Computed values

LAK ΔSCF on r²SCAN geometries gives an O atom (neighbours Ga at 1.83 Å (which has 4 O), Zn at 1.92 Å (4 O), Zn at 1.98 Å (4 O)) in a-In–Ga–Zn–O with cation ratio In:Ga:Zn = 1:1:4 (pristine structure from quench run 2) (remark: not checked against measurements; a learned potential made the glass) an O 1s chemical shift in binding energy, referenced to the average of all O sites in the defect-free film of -0.06 eV. r²SCAN on HSE06 geometries gives the vacancy–oxygen complex (V_Si–O_N) in disilicon dinitride oxide [Cmc2₁] (charge -2, spin 1/2, about C1 symmetry, nucleus: N with 2 Si at 1.63 to 1.64 Å, 2.93 Å from the atom with the most spin) (remark: in a test radical the isotropic part was over 25% off the all-electron value) an isotropic part of the nitrogen-14 hyperfine tensor of 22.5 MHz and a ¹⁴N anisotropic hyperfine constant b (A∥ = a + 2b) of 3.30 MHz. r²SCAN+rVV10 gives a surface N atom (bonded to H and 2 Si; donating an H bond to O; 2.5 Å below the adsorbate-free surface's top heavy atom) beside reacted H2O (split into OH (on Si) and H (on N)) on amorphous Si3N4 with 4.3 F and 4.3 NH per nm² (adsorbed at a surface density of 0.86 × 10¹⁴ per cm²) (remark: one small patch, and a learned potential made the glass; the surface is metastable, as it has a lower form; other products may be lower) a bond length d(N-H) of 1.01 Å, a shortest N–Si bond length of 1.69 Å, a longest N–Si bond length of 1.71 Å and a H-to-acceptor separation in the H bond donated to oxygen of 2.04 Å. DFT-r2SCAN predicts that a Ga atom (bonded to 4 O; 3.36 Å from the defect) at an O vacancy holding one H (charge +1; as H on metal; the missing O was bonded to 1 Ga and 3 Zn; nearest metals Zn at 1.7 Å, Zn at 1.8 Å, Zn at 2.6 Å, Ga at 3.2 Å and Ga at 3.2 Å) in amorphous oxide of Ga and Zn in the atomic ratio 1:1 (remark: not checked against measurements; a learned potential made the glass; includes a lasting rearrangement of the glass; without the cell's charged background, about 0.2 eV higher per unit of positive charge; with the core hole its sign may differ) has an initial-state Ga 1s core-level binding energy shift relative to the Ga average in the defect-free film of 0.09 eV and an initial-state Ga 1s core-level binding energy shift relative to the same atom in the defect-free structure of 0.40 eV. ωB97M-V/SMD//B3LYP-D4 predicts that the breaking of the Si–N bond by an aqueous HF₂⁻ ion in a Si(OSiH₃)₃-NHSiH₃ cluster representing silicon oxynitride (with 3 extra explicit water molecules and 1 M etchant, via an associative route) (remark: this method missed its lab check; ωB97M-V's Si-N barriers are far below those from measured etch rates) has a ΔG‡(25 °C, largest rise from reactants or any earlier minimum) of 45.3 kJ mol⁻¹, a log10 of the per-bond transition state theory rate in s⁻¹ at 25 °C in 1 M etchant of 4.9 and a log10 k_Eyring (second order, per bond, k in L mol⁻¹ s⁻¹, dilute limit, 25 °C) of 4.9. PBE0-D3(BJ) predicts that the gas-phase reaction ZrF4(NCMe) → ZrF4 + MeCN (NCMe: acetonitrile) (remark: not checked against measurements) has a BDE_298 of 67.6 kJ mol⁻¹ and a reaction entropy change at 298 K, 1 bar of 126 J/(mol K). ωB97M-V//r²SCAN+rVV10 gives SiH4 adsorbed on Ge(100)-(2×1), with one Cl on each dimer atom (coverage 0.78 per nm², intact) (remark: not checked against measurements) an adsorption energy (negative if bound) of -0.15 eV. DFT-r2SCAN predicts that the Σ51 (551)[1-10] symmetric tilt grain boundary in rock-salt MgO (remark: from thin grains and few k-points, so it can be tenths of an eV off; a lower structure may exist) has a highest occupied state energy referenced to the bulk valence-band maximum of 0.11 eV and a lowest empty level relative to the bottom of the bulk conduction band of -1.53 eV. LAK ΔSCF on r²SCAN geometries predicts that an O atom (neighbours In at 2.11 Å (which has 6 O), In at 2.20 Å (6 O), In at 2.22 Å (6 O), In at 2.58 Å (4 O); 2.79 Å from the defect) at an O vacancy holding one H (charge +1; as H on metal; the missing O was bonded to 3 In; nearest metals In at 2.0 Å, In at 2.1 Å, In at 2.8 Å, In at 3.3 Å and In at 3.7 Å) in amorphous oxide of In and Zn in the atomic ratio 2:1 (remark: not checked against measurements; a learned potential made the glass; without the cell's charged background, about 0.2 eV higher per unit of positive charge) has an O 1s chemical shift in binding energy, referenced to the average of all O sites in the defect-free film of 0.05 eV. r²SCAN+rVV10 predicts that the reaction Ga(SCH3)3* → Ga vacancy + Ga(SCH3)3(g) at a top Ga atom (originally bonded to 3 F and 2 O) on fluorinated β-Ga₂O₃(010) with 11.6×10¹⁴ F/cm² (cell area 1.37 nm²) (remark: not checked against measurements; a state may be metastable; the surface is metastable, as it has a lower form) has an etch product desorption energy of 5.31 eV. rev-vdW-DF2 gives Cu(111) with adsorbed AlH(N(CH₃)₃) (remark: some starts fell apart, so it may be short-lived) a net Bader charge of the adsorbate of 0.99 e, a ΔΦ_ads at an area of 0.9 nm² per adsorbate of -1.77 eV and a top harmonic vibrational frequency of the adsorbed species of 3042 1/cm. harmonic transition-state theory on rev-vdW-DF2 predicts that the reaction Ru(C6H6)(chd)* → Ru(C6H6)* + chd* on Ru/Si-terminated CsCl-type RuSi(110) (chd: 1,3-cyclohexadiene) (remark: this method missed its lab check on barriers; only an estimate, as no saddle converged) has a log10 of the forward rate coefficient in s⁻¹ at 200 °C of -18.1, a log10 of the forward rate coefficient in s⁻¹ at 300 °C of -12.5, a log10 of the forward rate coefficient in s⁻¹ at 400 °C of -8.6, a common logarithm of the rate constant of the back reaction in s⁻¹ per site, at 300 °C and unit coverages of -30.0 and a log10 of the reactive sticking probability at 300 °C of -23.1. RPBE//rev-vdW-DF2 gives the reaction cyclo[CH2CHCHCHCHCH]* → C6H6* + H* on Ir(111) (remark: not checked against measurements) a surface reaction energy ΔE, each adsorbate in its own cell of -0.35 eV. PBEsol ΔSCF on HSE06 geometries predicts that a Si atom (bonded to 4 Si at 2.35 to 2.36 Å; 8.6 Å into the Si from the interface) in a stack of Si(110) with an overlayer of SiO₂ (remark: atoms' shifts narrowly missed their lab check; one small model of the interface; the frozen core made Si's shifts 12% too large in test molecules) has a ΔE_B(Si 2p) referenced to the average line position inside the silicon of 0.00 eV, an initial-state Si 2p CLS (vs. Si interior average) of 0.00 eV and a Si 2p final-state shift vs. the mean BE inside the Si layer of 0.00 eV. DFT-r2SCAN gives Na migration by the vacancy mechanism in wurtzite ZnO [P63mc] (path: the lowest for long-range travel within one plane, on Zn's site, paired with a vacancy of Zn, charge -3) (remark: the pair may not be bound; a rival form or path lies close; not checked against measurements) a migration volume (positive if pressure raises the barrier) of -4.5 Å^3, a strain derivative of the migration barrier for biaxial strain in the (001) plane (tensile positive) of 70 meV/%, a lower limit over orientations of the slope of hopping barrier versus tensile strain, uniaxial loading along [100] of -29 meV/% and a largest (most positive) strain coefficient of the migration energy among orientations, under uniaxial tension along [100] of 78 meV/%. DFT-r2SCAN predicts that the N-terminated rock-salt TiN(111) / Al-terminated θ-CuAl2(110) junction (stacking from bottom to top, 19:7 coincidence cell, strain ≤ 1.4%, close-packed rows rotated by 10° from one crystal to the next) (remark: this method missed its lab check; an idealized interface; a layer is distorted or partly rebuilt; a lower structure may exist) has a W_adh for TiN (bottom)/CuAl₂ (top) of 2.64 J m-2.